PBE+D3(BJ) predicts that Bi2AlGaO6 [R3] has a hole mass (harmonic mean over directions) of 1.637 m_e.
r2SCAN meta-GGA predicts that a Zr_{Hf} center in a sheet of SnGeHf2O6 (substitution level 1/6) (remark: doubtful) has an ionization potential of 6.24 eV.
GGA-PBEsol predicts that a neutral Al-on-As antisite (site 4 of 4) in In3AlAs4 [R3m] (32-atom cell) has a mean outward shift of the defect site's first shell of neighbours of 0.025 Å and a largest shift of a host atom of 0.065 Å.
GGA-PBEsol predicts that the (11-20) surface of Be2Co4GaGe [R-3m] (7.7 Å film) has a work function of 4.99 eV.
GGA-PBE gives a neutral Sn vacancy (site 1 of 2) in PbSn4Te5 [I4/mmm] (30-atom cell, from the pure elements) a formation energy of 1.48 eV.
PET-MAD-S 1.6 (machine-learned potential) predicts that the (0001) surface of hcp Li (t_film = 10.2 Å) has a surface energy of 0.51 J/m2.
GGA-PBE gives Ni2RuAl3 [P-3m1, #164] a resistivity times mean free path, ρλ (in the basal plane) of 10.97 10⁻¹⁶ Ω m², a resistivity times mean free path, ρλ (along c) of 10.48 10⁻¹⁶ Ω m² and an energy of mixing from RuAl and NiAl in the Pm-3m structure of 0.906 meV/atom.
DFT-LDA predicts that TiMo3CN [Imm2] has a calculated band gap of 0.00 eV.
GGA-PBEsol gives a Zn_{Tl} center in LiCa2Tl [Fm-3m, #225] (substitution level 1/8) a density of states within about 0.4 eV of the Fermi level of 0.589 states/eV per atom.
GGA-PBE predicts that a N_{O} center (next to 3 Mg and 1 Zn) in MgZnO2 [R3m, #160] (+3% biaxial strain in the (0001) plane (cubic {111}), 1 in 14 substituted) has a net spin moment of the cell of 1 μB.
r²SCAN+SOC predicts that a Bi_{Ge} center (next to 1 Ge and 3 Sn) in SnGeSi [P3m1, #156] (substitution level 1/8) (remark: doubtful: it includes the strain energy of another functional's geometry) has a substitution energy of 1.29 eV.
GGA-PBE gives the (100) surface of In5P4As [Imm2, #44] (t_film = 4.2 Å) an electron affinity of 3.56 eV.